DFT results

According to optB88-vdW//r²SCAN+rVV10, methylsilane adsorbed on Si0.5Ge0.5(100)-2×1 surface with one chlorine atom bonded to each end of every dimer (1.22 nm² of surface per supercell) (remark: not checked against measurements; one random arrangement of the alloy) has a molecular adsorption energy (negative if bound) of -0.26 eV.
According to DFT-r2SCAN, S at the Σ3 (111)[1-10] symmetric tilt grain boundary (coherent twin) in fcc Rh (substituting for Rh, 1.33 solute atoms per nm²) has a d_min(S-Rh) of 2.33 Å, a Bader-analysis charge state of the sulfur solute (negative = electrons gained) of -0.33 e and a normal expansion relative to the clean grain boundary of 0.02 Å.
At the ωB97M(2)//PBE0-D3(BJ) level, the gas-phase reaction P(OMe)3 → PH(OMe)2 + HCHO (remark: not checked against measurements) shows an enthalpy change of the reaction at 298 K of 158.3 kJ mol⁻¹.
At the DFT-r2SCAN level, N_O in amorphous In-Ga-Zn-O (In:Ga:Zn = 5:1:6) (in the 0 charge state, where nitrogen bonds to gallium at 1.89 Å and to indium atoms at 2.10 and 2.19 Å) (remark: a learned potential made the glass) shows a Bader charge of that N of -1.15 e.
At the ωB97M-V//ωB97X-D3(BJ) level, the gas-phase dissociation HNC⁺ → NH + C⁺ (parent molecule: hydrogen isocyanide) (remark: not checked against measurements) shows a ΔE_diss(0 K) of 8.23 eV.
At the PBE0-D3(BJ)//ωB97X-D3(BJ) level, gaseous SnCl4(SMe2) (name: tetrachloro(dimethyl sulfide)tin) (remark: not checked against measurements) shows a vertical ionization potential of 9.81 eV, an AIE (cation is a loosely bound fragment complex) of 8.56 eV, a vertical electron affinity (VEA) of 1.17 eV, an adiabatic electron affinity (EA_a) of 2.30 eV and a first VDE of the corresponding monoanion of 3.19 eV.
According to ωB97X-D3(BJ), gaseous SiH2F2⁻ (doublet, anion of: difluorosilane) (remark: the ion is at best metastable) has a ZPVE of 0.538 eV, a lowest harmonic vibrational frequency of 244 cm^-1 and a maximum harmonic wavenumber ν̃_max of 2072 cm^-1.
According to DFT (LDA), a (111)-oriented SrTiO3/LaScO3 perovskite superlattice (3/1 cation-plane stacking, zero stress, P1 symmetry, pseudocubic a ≤ b ≤ c) (remark: the same calculation in r2SCAN+rVV10 missed its lab check; the cell is polar, so this may be a frozen ferroelectric's response; omits the quantum motion that keeps real SrTiO3 non-polar) has a soft-mode frequency (E ∥ a) of 152 cm^-1, a soft phonon frequency for polarization along b of 142 cm^-1, a soft-mode frequency ωs in the c direction of 142 cm^-1, a soft-mode fraction of the ionic dielectric constant along a of 0.30, a soft-mode fraction of the ionic dielectric constant along b of 0.11 and a c-axis soft-mode contribution normalized to the c-axis ionic dielectric constant of 0.10.
At the transition-state theory on optB88-vdW//r²SCAN+rVV10 level, isopropoxodimethylaluminium adsorbed on a full inhibitor layer of butanethiol (bound by BuSH → C4H9S* + ½ H2; 6.1 per nm²), less one molecule per cell, on clean (111) facet of Cu (1.48 nm² periodic slab, gas held at 10 Pa) (remark: not checked against measurements; the inhibitors move aside, over an unknown barrier; with estimated vibrations) shows a log10(θ) at adsorption-desorption equilibrium for the intact molecule, 250 °C, reactions ignored of -5.4.
According to r²SCAN ΔSCF, an In atom (with a share of the trapped electrons; neighbours O at 2.19, 2.21, 2.32, 2.36 and 2.38 Å; nearest metal In at 2.89 Å; 3.18 Å from the defect) at interstitial H (charge -1; as a hydroxyl; nearest metals In at 2.7 Å, In at 2.7 Å, In at 2.8 Å, In at 3.0 Å and In at 3.1 Å) in amorphous In2O3 (remark: not checked against measurements; a learned potential made the glass; it may ionize in a larger cell; metals trap two of the electrons, and in HSE06 such forms are almost never as stable as charge +1; without the cell's charged background, about 0.2 eV higher per unit of positive charge) has an In 3d XPS binding energy shift vs. the mean over In atoms in the defect-free film of -0.23 eV.
According to ωB97X-D3(BJ), the reactant complex of the gas-phase insertion MoH2Cp2 + SiCl2 → MoH(SiHCl2)Cp2 (singlet spin state) has a Mo–H distance (bond broken in the reaction) of 1.71 Å, a MBO(Mo–H) for the bond broken during the reaction of 0.60, a Mo–Si distance (bond formed in the reaction) of 3.06 Å, a MBO(Mo–Si) for the bond formed during the reaction of 0.40, a Si–H distance (bond formed in the reaction) of 1.83 Å and a MBO(Si–H) for the bond formed during the reaction of 0.28.
At the r²SCAN-D4/SMD//B3LYP-D4 with no outer waters level, the aqueous conversion of [Mn(C6H5O7)(H2O)4]⁻ (octahedral, sextet, ligand bound by 2 carboxyl O, protonated at alcohol O) to [Mn(C6H5O7)(H2O)3]⁻ (octahedral, sextet, ligand bound by 1 alcohol OH and 2 carboxyl O, protonated at coordinated alcohol O) (balanced by liquid water; ligand, in any protonation state: citrate) (remark: not checked against measurements) shows a ΔG⦵ at 25 °C of -18.0 kJ mol⁻¹.
At the transition-state theory on r²SCAN+rVV10 level, RuO4 adsorbed on a full inhibitor layer of HCOOH (bound by HCOOH → CHO2* + ½ H2; 5.6 per nm²) on bare TiN(100) (1.78 nm² cell) (remark: not checked against measurements; its electronic state is in doubt; the adsorbed precursor is ionized, so this holds only at about one per cell; with estimated vibrations) shows an Arrhenius activation energy for molecular desorption (250 °C) of 0.84 eV, a log10(ν_des / s⁻¹) for desorption of the intact molecule at 250 °C of 15.4, a log10 of the molecular desorption rate constant in s⁻¹ at 150 °C of 5.3, a log10 of the molecular desorption rate constant in s⁻¹ at 250 °C of 7.3 and a log10 of the molecular desorption rate constant in s⁻¹ at 350 °C of 8.6.
According to r²SCAN+rVV10, Sr-site-substituted SrTiO3 in the perovskite structure (4 Ca per 8 f.u.) (one quasi-random cell, (001) film clamped to the lattice of LaNiO3, space group Pm) (remark: not checked against measurements; for one orientation of the dopants) has an effective CN of Ca atoms of 8, a maximum displacement of calcium atoms from their ideal sites of 0.25 Å, a mean bond distance around Ti of 1.932 Å, a shortest bond distance involving titanium of 1.852 Å, an effective CN of Ti atoms of 5.7 and a maximum displacement of titanium atoms from their ideal sites of 0.14 Å.
According to PBE0-D3(BJ)/SMD//B3LYP-D4, the conversion of H2O and SiF(OH)3 to HF and Si(OH)4 in an aqueous medium (in pure water, 1 M undissociated molecules, continuum solvation only) (remark: checked against only a few measurements; the continuum hydrates HF too weakly) has a reaction free energy at 25 °C of 32.8 kJ mol⁻¹.
At the LC-ωPBE-D3(BJ)/SMD//B3LYP-D4 level, the aqueous cleavage of the Si-Cl bond of SiH3-Cl by HF2⁻ (3 further explicit waters, etchant at 1 mol/L, associative path) (remark: this method missed its lab check; no saddle was found, so a constrained structure stands in for it) shows a G(TS1) − G(separated reactants) for Si–F formation at 25 °C of 25.4 kJ mol⁻¹ and a G_rel(TS2) at 25 °C (Si–Cl bond rupture, isolated reactants = 0) of 2.7 kJ mol⁻¹.